{"formula": "clean Ru(0001)", "case": "reaction Ru(EtCp)(NC4H4) → C11H12NRu* + H* (by C-H scission; Ru(EtCp)(NC4H4) = (ethylcyclopentadienyl)(pyrrolyl)ruthenium) at a full inhibitor layer of acetic acid (bound by AcOH → C2H3O2* + ½ H2; 7.6 per nm²), less one molecule per cell,, 1.57 nm² cell", "xc": "r²SCAN+rVV10", "transition-state C–H distance (reacting atoms) [Å]": 1.58, "transition-state H–Ru distance (reacting atoms) [Å]": 3.07, "transition-state C–Ru distance (reacting atoms) [Å]": 2.14}